DFT results

a-InGaZnO4 obtained at a quenching rate of 3 K ps⁻¹, O atom (bonded to 1 Ga and 2 Zn; 3.91 Å from the defect) at an O vacancy (charge +2; the missing O was bonded to 1 In, 1 Ga and 1 Zn; nearest metals Zn at 2.3 Å, Zn at 2.8 Å, Ga at 3.0 Å, Ga at 3.0 Å and In at 3.2 Å) | r2SCAN (remark: such values missed their lab check; a learned potential made the glass) | oxygen-17 quadrupolar coupling C_Q 4.05 MHz | quadrupole asymmetry parameter η 0.31
amorphous oxide with a metal composition of In:Ga:Zn = 2:1:1, O atom (bonded to 3 In and 1 Zn at 1.97 to 2.22 Å), no defects, quench #1 | r2SCAN with semicore states (remark: such values missed their lab check; a learned potential made the glass) | oxygen-17 quadrupolar coupling C_Q -1.96 MHz